Simulation summary

Crystal; Space group; System; Theory; Remark; Result
TaAuCuZn; F-43m; in the unit cell of HfAuCuZn; HSEsol; -; "DOS near E_F (about ±0.2 eV) 0.380 states/eV per atom; mean carrier speed at the Fermi energy 5.522 10⁵ m/s"
VWCN; Pmn2₁; in the unit cell of NbWCN; OFR2; -; DOS near E_F (about ±0.2 eV) 0.137 states/eV per atom
ZrPb; Cmcm; -; HSE12s; -; DOS near E_F (about ±0.2 eV) 0.434 states/eV per atom
Sn3Ge2; Imm2; at 0.5 GPa; AM05; -; DOS near E_F (about ±0.2 eV) 0.095 states/eV per atom
TaV2N; C2/m; -; r2SCAN+SOC; -; "DOS near E_F (about ±0.2 eV) 0.504 states/eV per atom; mean carrier speed at the Fermi energy 3.380 10⁵ m/s"
TaW₂Ti₂; I4/mmm; in the unit cell of TaW₂Mo₂; BEEF-vdW; -; DOS near E_F (about ±0.2 eV) 1.376 states/eV per atom
LaPdGa₆; P4/mmm; -; HSEsol; doubtful; DOS near E_F (about ±0.2 eV) 0.249 states/eV per atom
TaHf₃C₄; Pm-3m; -; WC; -; DOS near E_F (about ±0.2 eV) 0.194 states/eV per atom
HfNi2Si2; I4/mmm; -; GGA-PBEsol; -; DOS near E_F (about ±0.2 eV) 0.530 states/eV per atom
Zr₂N; Pnnm; -; LDA; -; DOS near E_F (about ±0.2 eV) 0.537 states/eV per atom
Ca2RuN2; I4/mmm; -; SCAN; doubtful; DOS near E_F (about ±0.2 eV) 0.405 states/eV per atom
PtPd2Mg; P4/mmm; -; HSE; -; "DOS near E_F (about ±0.2 eV) 0.577 states/eV per atom; mean carrier speed at the Fermi energy 5.584 10⁵ m/s"